First-principles data

With SevenNet-0+D3(BJ) (machine-learned potential), we obtain for LaScAl2O6 (P2_1/c, no. 14) a GH of 58.49 GPa and a polycrystalline Young's modulus (Hill) of 151.2 GPa.